We ran HSE06 on B2 C2 Ca1 (I4/mcm, #140) and found that its phonon thermal conductivity along a at 300 K from the BTE with HSE06 force constants is 47.13 W m-1 K-1, its lattice thermal conductivity along the b axis at 300 K from the Boltzmann transport equation with HSE06 is 47.13 W m-1 K-1, its lattice thermal conductivity along the c axis at 300 K (BTE, HSE06) is 14.17 W m-1 K-1, its phonon MFP at 50% of cumulative κ_L at 300 K from the HSE06 Boltzmann transport equation is 28.0 nm, its Tr(κ_L)/3 of the isotope-pure crystal at 300 K from the phonon Boltzmann equation with HSE06 is 40.43 W m-1 K-1 and its four-phonon scattering fraction for heat-carrying phonons at 300 K (BTE, HSE06) is 7.6 %.
When Hg1 Na2 Si1 Te4 (I-42m, #121) is calculated with r2SCAN, the bulk modulus B is 23 GPa.
When La3 Li1 Mn1 O7 (P21/m, #11) is calculated with r2SCAN, the integrated molar absorption coefficient of the strongest IR line is 1397 km/mol per formula unit, the volume-normalised total infrared band strength is 73.74 km/mol per Å³, the ratio of strongest-line to total infrared intensity (I_max/I_tot) is 13 % and the maximum zone-center phonon frequency without the nonanalytic correction is 719 cm^-1.
When Ba1 Cu2 Se2 (I4/mmm, #139) is calculated with r2SCAN, the rigidity modulus is 22 GPa and the elastic modulus is 60 GPa.
When the (40-3) face of Ag2 Ba2 Te3 (C2/m, #12) is calculated with r²SCAN+rVV10, the surface energy per unit area is 0.47 J/m².
We ran r²SCAN, with a whole hole on Cu1 O4 Y2 (Cmce, #64) and found that its X-ray absorption cross section at the first maximum of the oxygen K edge in the full-core-hole approximation is 0.226 Mb, its position of the first O K-edge XANES peak (full core hole) is 529.31 eV, its O K-edge energy at the first inflection point (full core hole) is 528.8 eV and its O K-edge XANES main peak position with a full core hole is 536.0 eV.
When the (010) face of Er3 Te2 Tl1 (Immm, #71) is calculated with r²SCAN+rVV10, the surface energy per unit area is 0.77 J/m².
When Zn5SeS4 (I-4m2) is calculated with r²SCANh (remark: without LO-TO splitting), the highest-frequency Γ mode without LO–TO splitting is 337 cm^-1.
We ran PBEsol on Ga1 Hf1 Zn1 (P-6m2, #187) and found that its bulk modulus B is 129 GPa.
When the (201) surface of ZrTi3N4 (Cmmm) is calculated with PBEsol, the workfunction is 2.73 eV.
We ran r²SCANh on BaZn2O3 (Cmc21) (remark: without LO-TO splitting) and found that its highest-frequency Γ mode without LO–TO splitting is 592 cm^-1.
When B-phase vanadium dioxide is calculated with r²SCANh (remark: the magnetic order is undecided), the highest magnetic moment on any atom is 0.86 μ_B and the μ_0M is 0.35 T.
When Cu2WSe4 (I-42m) is calculated with strained cells' levels (r²SCAN, without spin-orbit coupling), the deformation potential Ξ of the conduction band is 1.4 eV.
We ran DD-RSH-CAM with spin-orbit coupling on Na4 O5 W1 (P-1, #2) and found that its calculated energy by which the lowest direct gap exceeds the band gap with the DD-RSH-CAM functional is 0.02 eV.
We ran HSE06 on In5SnSb3Te (P1) (remark: k-mesh untested) and found that its phonon thermal conductivity along a at 300 K from the BTE with HSE06 force constants is 5.89 W m-1 K-1, its lattice thermal conductivity along the b axis at 300 K from the Boltzmann transport equation with HSE06 is 5.95 W m-1 K-1, its lattice thermal conductivity along the c axis at 300 K (BTE, HSE06) is 5.94 W m-1 K-1, its Tr(κ_L)/3 of the isotope-pure crystal at 300 K from the phonon Boltzmann equation with HSE06 is 5.97 W m-1 K-1 and its lattice contribution to the thermal conductivity at 300 K, maximum over all directions (Boltzmann transport, HSE06) is 6.03 W m-1 K-1.
We ran r2SCAN on the (001) face of Ca1 Hg5 In2 (I4/mmm, #139) and found that its surface energy per unit area is 0.45 J/m².
When Pd5GaP (P4/mmm) is calculated with PBEsol, the rigidity modulus is 74 GPa and the elastic modulus is 196 GPa.
We ran r2SCAN on the (111) face of Cu1 Nb1 O3 (C2/m, #12) (remark: perhaps lowered by a distortion) and found that its surface energy per unit area is 0.62 J/m².
When Al6 Fe5 Mn1 (Cmmm, #65) is calculated with r²SCAN+DMFT at 600 K with a fixed double counting, paramagnetic, with an assumed rate for phonons, the ρ(T = 600 K) calculated within DMFT is 103 μΩ cm and the S(600 K) from paramagnetic DMFT is -3 μV/K.
When Ho2 S2 Se1 (Immm, #71) is calculated with HSE06 (remark: 4f moments left out), the magnetic moment per atom is 0.00 μB/atom.
We ran Boltzmann equation in r²SCAN+rVV10 on Mg1 Te3 Zn2 (Cc, #9) and found that its r2SCAN Boltzmann-transport lattice thermal conductivity anisotropy (highest/lowest direction) at 300 K is 1.12, its lattice thermal conductivity along the least conductive direction at 300 K (dispersion-corrected r2SCAN) is 11.03 W m-1 K-1, its mean relative phonon linewidth at 300 K (BTE, r2SCAN) is 1.03 % and its mean κ_lat at T = 300 K obtained by solving the phonon Boltzmann equation with r2SCAN force constants is 11.58 W m-1 K-1.
We ran r2SCAN on Ba4 Ir3 Nd1 O12 (C2/m, #12) (remark: 4f levels left out) and found that its calculated electronic band gap is 0.12 eV.
When ordered CdSe0.5S0.5 (R3m, #160) is calculated with r2SCAN, the rigidity modulus is 16 GPa and the elastic modulus is 44 GPa.
When the (100) surface of PbLu2Se4 (Pnma) is calculated with r2SCAN, the surface energy per unit area is 0.49 J/m².